{"compound": "K2TlTaSe4", "space_group": "I-42m", "system": "-3.6% biaxial strain in the (001) plane", "method": "LDA", "calculated bandgap energy [eV]": 1.87}